terbium-doped ZrO2, antipolar orthorhombic phase (Pbca), 6.25% of cation sites doped, 1.56% of oxygen sites vacant as compensation, stress-free, Zr30Tb2O63 SQS supercell, one configuration / DFT (LDA) (remark: not checked against measurements) / energy difference from the polar Pca2_1 phase, E − E(Pca2_1) -8.3 meV per formula unit
Sr-doped tetragonal (P42/nmc) Hf0.75Zr0.25O2 with Sr on 3.12% of cation sites and compensating vacancies on 1.56% of O sites, stress-free, Hf23Zr8SrO63 SQS supercell, one configuration / DFT-r2SCAN (remark: the same calculation in r2SCAN+rVV10 missed its lab check; the tetragonal cell is distorted, and is tetragonal only on average) / energy difference from the polar Pca2_1 phase, E − E(Pca2_1) 34.7 meV per formula unit
Zn/W co-substituted ZrO2 (monoclinic, P21/c) with cation fractions of 6.25% and 6.25%, respectively, stress-free, Zr28Zn2W2O64 SQS supercell, one configuration / DFT-r2SCAN (remark: not checked against measurements) / energy difference from the polar Pca2_1 phase, E − E(Pca2_1) -43.6 meV per formula unit
antipolar orthorhombic Pbca Hf0.5Zr0.5O2 with cation fractions of 12.5% scandium and 6.25% tungsten, stress-free, Hf13Zr13Sc4W2O64 SQS supercell, one configuration / DFT-r2SCAN (remark: not checked against measurements) / energy difference from the polar Pca2_1 phase, E − E(Pca2_1) -3.5 meV per formula unit